{"compound": "GaInSSe", "space_group": "P3m1, #156", "system": "neutral native indium interstitial, 32 atoms per supercell, pure elements as reference", "method": "PBE+D3(BJ)", "remark": "doubtful", "formation energy [eV]": 1.40}
{"compound": "Al5P4As", "space_group": "Cm", "system": "neutral Al vacancy (next to 1 As and 3 P), 30-atom cell, from the pure elements", "method": "DFT (PBE)", "remark": "doubtful: it includes the strain energy of another functional's geometry", "formation energy [eV]": 4.82}